Calculated properties

Task: estimate the TASK result for N substituting for O together with added H near the amorphous SiO2/amorphous InGaZnO4 interface (structural model 2) (a-InGaZnO4 side of interface 2, d = 3.5 Å) (remark: one site in one model; a metastable level in HSE06; the glass itself may hold the carrier; the passivant doesn't stay bonded at the defect; includes a wider rearrangement of the stack; its depth differs with its charge; the same calculation in HSE06 missed its lab check).
Answer: transition level above valence band of amorphous InGaZnO4 (+3/+2) 0.67 eV

Q: What does HSE give for N_O defect near the interface between amorphous Al2O3 and the amorphous InGaZnO4 beneath it (z = 2.6 Å into a-Al2O3 (z = 0 at interface 2), bonding neighbors: 2 Al) (remark: one site in one model; one charge is only metastable; includes a wider rearrangement of the stack; not converged with the cell's size; an unsure charge correction; its depth differs with its charge; this method missed its lab check)?
A: The transition level above valence band of amorphous InGaZnO4 (+4/+3) is 2.88 eV, the transition level below conduction band of amorphous InGaZnO4 (+4/+3) is -0.26 eV, the transition level above valence band of amorphous Al2O3 (+4/+3) is 2.66 eV and the transition level below conduction band of amorphous Al2O3 (+4/+3) is 2.78 eV.

Task: estimate the HSE result for V_O + S near the interface of a-HfO2 on a-InGaZnO4 (a-HfO2 side of interface 1, d = 5.7 Å) (remark: one site in one model; one charge is only metastable; the defect moves or rebonds away from this site; includes a wider rearrangement of the stack; its depth differs with its charge; this method missed its lab check).
Answer: transition level above valence band of amorphous InGaZnO4 (+2/+1) 3.64 eV